DFT-HSE06 predicts that the (100) facet of CaGaInPd2 (space group P4/nmm, no. 129) (slab thickness = 8.7 Å) has a density of states within about 0.2 eV of the Fermi level of 0.407 states/eV per atom. SOGGA gives the (10-10) facet of Cl6SrTh (space group R-3, no. 148) (slab thickness = 9.8 Å) an ionization energy of 6.64 eV. DFT-r2SCAN predicts that the (001) facet of Ba2N3Nb (space group C2/c, no. 15) (slab thickness = 13.1 Å) has a surface energy of 0.73 J/m². DFT-HSE06 predicts that B2FeMn2 (space group P4/mbm, no. 127) has a magnetic moment of 1.46 μB per atom.